First-principles data

Within rVV10, the neutral selenium self-interstitial in ordered TiSnS0.5Se3.5 (No. 156) (36-atom cell) (remark: doubtful: the cells may differ in a second way, such as a distortion that only some of them made, so their differences needn't come from the stated change) is found to have an average DOS within approximately ±0.4 eV of the Fermi level of 0.386 states/eV per atom. Within M05, AgTlK2H4 (No. 44) is found to have a median energy of optical transitions of 5.036 eV.